Computed values

calcium zirconium trioxide (No. 127); r²SCAN; effective hole mass parallel to the ab plane 0.96 m_0; c-axis hole mass m_h,c 5.6 m_0